DFT results

1. Ba2Te2SeS (space group P1), +1.2% biaxial strain in the (001) plane: DFT-r2SCAN lowest Γ-point phonon frequency excluding acoustic modes (imaginary reported as negative) 35.15 cm⁻¹
2. AsSCl (space group P3m1), same cell size and shape as SbSCl: HSE06+D3(BJ) lowest Γ-point phonon frequency excluding acoustic modes (imaginary reported as negative) -83.65 cm⁻¹
3. Cu₂ZnCdV₂O₈ (space group C2/m): r²SCAN+D3(BJ)-ATM lowest Γ-point phonon frequency excluding acoustic modes (imaginary reported as negative) 46.47 cm⁻¹
4. Nb₂Co (space group I4/mmm): DFT-r2SCAN lowest Γ-point phonon frequency excluding acoustic modes (imaginary reported as negative) 139.4 cm⁻¹
5. Mg₂Lu₂Zr (space group I4/mmm): DFT-r2SCAN lowest Γ-point phonon frequency excluding acoustic modes (imaginary reported as negative) 70.55 cm⁻¹
6. ordered Ge₀.₆Si₀.₄ (space group R-3m): GFN1-xTB (tight binding) lowest Γ-point phonon frequency excluding acoustic modes (imaginary reported as negative) 43.51 cm⁻¹
7. CuPN2 (space group I-42d), -1.6% biaxial strain in the (110) plane: DFT-r2SCAN lowest Γ-point phonon frequency excluding acoustic modes (imaginary reported as negative) 111.8 cm⁻¹, average ε_∞ 6.052, orientationally averaged refractive index in the long-wavelength limit 2.460
8. CaFeO4 (space group I-4), on the lattice of CaRuO4: DFT-HSE06 lowest Γ-point phonon frequency excluding acoustic modes (imaginary reported as negative) 105.1 cm⁻¹
9. CLYC (Cs₂LiYCl₆): DFT-PBEsol lowest Γ-point phonon frequency excluding acoustic modes (imaginary reported as negative) 42.43 cm⁻¹
10. GaVO₄ (space group I-4), external pressure of 4 GPa: DFT-r2SCAN (remark: doubtful: it relaxed to a cell whose proportions differ from the given one's by over 8%) lowest Γ-point phonon frequency excluding acoustic modes (imaginary reported as negative) 149.6 cm⁻¹
11. LiAgB2Te4 (space group I-4): DFT-r2SCAN lowest Γ-point phonon frequency excluding acoustic modes (imaginary reported as negative) 46.33 cm⁻¹
12. ordered GaSe₀.₅S₀.₅ (space group R3m): SevenNet-l3i5+D3(BJ) (machine-learned potential) lowest Γ-point phonon frequency excluding acoustic modes (imaginary reported as negative) 14.69 cm⁻¹